Simulation summary

Within r²SCAN+rVV10, MgF₂(100) (P4₂/mnm) on top of BaHfN₂(001) (P4/nmm) is found to have a work per unit area to separate the interface into two free surfaces of 0.284 J/m2, a closest atomic contact across the interface of 2.78 Å and an interface dipole of 0.363 eV.
LaCd(110) (Pm3̄m) on top of CoAl(110) (Pm3̄m) was studied in r²SCAN+rVV10, where its work per unit area to separate the interface into two free surfaces equals 2.85 J/m2, its closest atomic contact across the interface equals 2.45 Å and its Φ(LaCd) − Φ(CoAl) equals -1.69 eV.
Pnnm PtO2(010) on F-43m BN(110) was studied in r²SCAN+rVV10, where its work per unit area to separate the interface into two free surfaces equals 1.96 J/m2, its closest atomic contact across the interface equals 1.43 Å and its interface dipole equals 0.951 eV.
I41/amd YPO4(100) on P-3m1 CaMg2N2(0001) was studied in r²SCAN+rVV10, where its work per unit area to separate the interface into two free surfaces equals 1.06 J/m2, its closest atomic contact across the interface equals 1.99 Å and its interface dipole equals 1.63 eV.
AlGaN₂(100) (Pmc2₁) [wurtzite (11-20)] on top of LiBr(110) (Fm3̄m) was studied in r²SCAN+rVV10, where its work per unit area to separate the interface into two free surfaces equals 0.877 J/m2, its closest atomic contact across the interface equals 1.91 Å and its interface dipole equals 0.513 eV.
Within r²SCAN+rVV10, Pnnm CuSe2(010) on P63mc ZnO(11-20) (remark: this method failed a lab check: work of separation) is found to have a work per unit area to separate the interface into two free surfaces of 0.537 J/m2.
Within r²SCAN+rVV10, Tb(0001) (P6₃/mmc) on top of ZrB₂(0001) (P6/mmm), coincidence cell 2 is found to have a work per unit area to separate the interface into two free surfaces of 5.25 J/m2, a closest atomic contact across the interface of 2.64 Å and a Φ(Tb) − Φ(ZrB₂) of -2.84 eV.
Within r²SCAN+rVV10, the Rh(001)–spinel-structured ZnGa₂O₄(001) interface (remark: this method failed a lab check: a work of adhesion's change between two substrates) is found to have a reversible work per unit area to separate the interface into two free surfaces of 1.56 J/m2, an adhesion energy Wad (capped at twice the metal's surface energy) of 1.56 J/m2 and a contact angle of 120 °.
Within r²SCAN+rVV10, CaCd₂P₂(0001) (P3̄m1) on top of InP(111)B (F4̄3m) is found to have a work per unit area to separate the interface into two free surfaces of 1.17 J/m2, a closest atomic contact across the interface of 2.45 Å and an interface dipole of -0.150 eV.
Within r²SCAN+rVV10, CrI₃(0001) (R3̄) on top of BeO(101̄0) (P6₃mc) is found to have a work per unit area to separate the interface into two free surfaces of 0.283 J/m2, a closest atomic contact across the interface of 3.25 Å and an interface dipole of -0.0547 eV.
Within r²SCAN+rVV10, MgNb₂O₆(100) (Pbcn) on top of LaYO₃(110) (Pnma) is found to have a work per unit area to separate the interface into two free surfaces of 1.56 J/m2, a closest atomic contact across the interface of 1.93 Å and an interface dipole of 0.939 eV.
Within r²SCAN+rVV10, CdBr₂(0001) (P6₃mc) [4H polytype] on top of CdS(101̄0) (P6₃mc) is found to have a work per unit area to separate the interface into two free surfaces of 0.253 J/m2, a closest atomic contact across the interface of 3.27 Å and an interface dipole of -0.584 eV.